Simulation summary

We ran r²SCAN+SOC on Zr2Pd2LiAg (space group Amm2) (remark: doubtful: it includes the strain energy of another functional's geometry) and found that its energy of mixing from ZrPdAg and ZrPdLi in the I4mm structure is -18.80 meV/atom.
When Zr4Pd4Li3Ag (space group Imm2) is calculated with DFT-PBEsol (remark: doubtful: the cell and its end members may not have kept one structure), the energy of mixing from ZrPdAg and ZrPdLi in the I4mm structure is -9.841 meV/atom.